Simulation summary

| crystal | space group | method | result |
|---|---|---|---|
| SnNbTi2 | Cmcm, #63 | r2SCAN | elastic tensor component C11 221 GPa; elastic tensor component C12 85.6 GPa; elastic tensor component C13 99.7 GPa; elastic tensor component C22 227 GPa; elastic tensor component C23 83.7 GPa; elastic tensor component C33 250 GPa |
| AuCs6H2Br3 | C2/m, #12 | r²SCAN+rVV10 | density of states effective mass for electrons 0.58 mₑ; effective density of states at the conduction band edge at 300 K 1.1e+19 per cm³; spacing of the two lowest CBs 0.22 eV; hole effective mass mh* 21 mₑ; mh* (DOS) 17 mₑ; effective density of states in the valence band at 300 K 1.7e+21 per cm³ |